Computed values

beta-CoAl by r²SCAN => density 6.27 g/cm³, energy above competing phases -98 meV/atom, cohesive energy 4.70 eV/atom, states at Fermi level 0.18 per eV per atom; vs experiment: density 6.1 g/cm³
InGe14As in F-43m by r²SCAN => density 5.25 g/cm³, energy above competing phases 103 meV/atom, cohesive energy 3.67 eV/atom, states at Fermi level 0.11 per eV per atom
ZnInHfN3 in Pca21 by r²SCAN => density 7.49 g/cm³, energy above competing phases 36 meV/atom, cohesive energy 4.88 eV/atom
Ta₂Co₃Si in Cmcm by r²SCAN => density 12.52 g/cm³, energy above competing phases 21 meV/atom, cohesive energy 6.18 eV/atom, states at Fermi level 0.91 per eV per atom
AlHfBO₅ in P2₁2₁2₁ by r²SCAN => density 6.08 g/cm³, energy above competing phases 148 meV/atom, cohesive energy 6.92 eV/atom
Mg₄BAsSe₄ in Pca2₁ by r2SCAN+rVV10 => density 4.23 g/cm³, energy above competing phases 79 meV/atom, cohesive energy 3.87 eV/atom
MnVN in P4/nmm by r²SCAN => density 6.46 g/cm³, cohesive energy 5.07 eV/atom, states at Fermi level 0.37 per eV per atom
MnCo2CuAl4 in Cmmm by r²SCAN => density 5.83 g/cm³, energy above competing phases 37 meV/atom, cohesive energy 4.25 eV/atom, states at Fermi level 0.37 per eV per atom
YFeSc₂O₆ in Pna2₁ by r2SCAN+U => density 4.40 g/cm³, energy above competing phases 48 meV/atom
Mn₂AlO₂F₃ in Cm by r2SCAN+U => density 4.00 g/cm³, energy above competing phases 50 meV/atom
Cu2NiIn in R3m, no spin by r²SCAN => density 9.18 g/cm³, cohesive energy 3.74 eV/atom, states at Fermi level 0.49 per eV per atom
TbFe₂SiC in Cmcm by r²SCAN => density 7.58 g/cm³, energy above competing phases -12 meV/atom, states at Fermi level 0.33 per eV per atom
BaCr2S5 in Fd-3m by r²SCAN => density 3.32 g/cm³, energy above competing phases 250 meV/atom, cohesive energy 4.01 eV/atom, states at Fermi level 0.57 per eV per atom
W₂PoO₈ in Fd3̄m by r²SCAN => density 3.66 g/cm³, energy above competing phases 150 meV/atom, cohesive energy 5.54 eV/atom
TaMn in I4₁/amd by r²SCAN => density 12.78 g/cm³, energy above competing phases 120 meV/atom, cohesive energy 5.60 eV/atom, states at Fermi level 0.59 per eV per atom
MnFeO3 in C2/m by r2SCAN+U => density 4.67 g/cm³, energy above competing phases 59 meV/atom; vs experiment: MnFeO3 (bixbyite, Ia-3): density 5.032 g/cm³ (X-ray)
Al2HfS5 in P-1, no spin by r2SCAN+rVV10 => density 4.01 g/cm³, cohesive energy 5.07 eV/atom
SrZnNiO₃ in Pmmm by r2SCAN+U => density 5.95 g/cm³, energy above competing phases 61 meV/atom
ordered AgIn₀.₅Al₀.₅O₂ in Pbcm by r²SCAN => density 6.85 g/cm³, energy above competing phases 39 meV/atom, cohesive energy 4.56 eV/atom
PtIn₂Te₅ in P3̄m1 by r2SCAN+rVV10 => density 7.80 g/cm³, energy above competing phases 40 meV/atom, cohesive energy 3.37 eV/atom, states at Fermi level 0.22 per eV per atom
Zr2CrGe2 in P4/mbm by r²SCAN => density 6.98 g/cm³, energy above competing phases 92 meV/atom, cohesive energy 5.14 eV/atom, states at Fermi level 0.63 per eV per atom
BaSrCrRuO₆ in P6₃mc by r²SCAN => density 6.19 g/cm³, cohesive energy 5.41 eV/atom
SiOF₂ in Ama2 by r²SCAN => density 2.56 g/cm³, energy above competing phases -9 meV/atom, cohesive energy 5.58 eV/atom
Mo₄RhB₄ in C2/m by r²SCAN => density 9.09 g/cm³, energy above competing phases 25 meV/atom, cohesive energy 6.32 eV/atom